First-principles data

## Mo2S2SeTe, 2D form, +1.6% biaxial strain in its plane
DFT (PBEsol) results
fraction of incident light absorbed by the unsupported film at 589 nm: 11.07 %
fraction of incident light absorbed by the unsupported film at 193 nm: 8.856 %